Computed values

When MgFe5V6O24 in P1, no. 1 is calculated with r2SCAN+U, the bulk elastic modulus is 94 GPa.

We ran DFT-r2SCAN on Pt2Te3 in R-3, no. 148 and found that its bulk elastic modulus is 58 GPa.